{"compound": "a shorted capacitor of polar (Pca21) Hf0.5Zr0.5O2 (001) between W(110) electrodes", "system": "8 cation planes thick, ordered alloy, bcc W strained to fit the film, abrupt single-domain model, polarization counted from cubic fluorite, with 1/2 N added for each outermost cation at its top interface, polarized toward the top interface", "method": "LDA on r2SCAN+rVV10 geometries", "remark": "not checked against measurements", "shift of the top interface's electron barrier from the stoichiometric interface's [eV]": -0.03}
{"compound": "a shorted capacitor of polar (Pca21) Hf0.5Zr0.5O2 (111) between Ru(0001) electrodes", "system": "6 cation planes thick, ordered alloy, hcp Ru strained to fit the film, abrupt single-domain model, polarization counted from cubic fluorite, with 1/4 O removed for each outermost cation at its top interface, polarized away from the top interface", "method": "TASK on r2SCAN+rVV10 geometries", "remark": "not checked against measurements", "shift of the top interface's electron barrier from the stoichiometric interface's [eV]": -0.16}